Re substituting for V in CaV2O6 [C2/m] (16.7% Re) was studied in TPSS (remark: doubtful), where its net spin moment of the cell equals 1.999 μB.
Within r2SCAN50, Sb_Mg in chalcopyrite magnesium silicon phosphide [I-42d] (1 in 16) (remark: doubtful) is found to have a net spin moment of the cell of 1 μB.
Within r2SCAN meta-GGA, neutral Cu_i in Zn2CdBeS4 [R3m] (32-atom cell) (remark: doubtful) is found to have a net spin moment of the cell of 0.259 μB and a largest spin moment on one atom of 0.025 μB.
Neutral V_Si (site 6 of 6) in ordered Sn0.1Ge0.3Si0.6 [Cm] (30-atom cell) was studied in mBJ (remark: doubtful: the moment doesn't fit the electron count, so bands are partly filled on this k-mesh), where its net spin moment of the cell equals 0.606 μB and its largest spin moment on one atom equals 0.085 μB.
Sn_Bi in BiSF [Pnma] (1 in 8) was studied in DFT-LDA (remark: doubtful: the moment doesn't fit the electron count, so bands are partly filled on this k-mesh), where its net spin moment of the cell equals 0.828 μB and its largest spin moment on one atom equals 0.301 μB.
Within GGA-PBEsol, vanadium incorporated on the Zr sublattice in K2NiF4-type ZrBa2O4 (1 in 5) is found to have a net spin moment of the cell of 1 μB and a largest spin moment on one atom of 0.754 μB.
Within r2SCAN+D3(BJ)-ATM, Te_Ag (5-fold site) in Ag6GeSO8 [I41/amd] (1 in 12) is found to have a net spin moment of the cell of 1 μB and a largest spin moment on one atom of 0.181 μB.
F_O in Ca2SrTeO6 [R-3] (1 in 18) was studied in r2SCAN+D3(BJ)-ATM, where its net spin moment of the cell equals 1 μB and its largest spin moment on one atom equals 0.149 μB.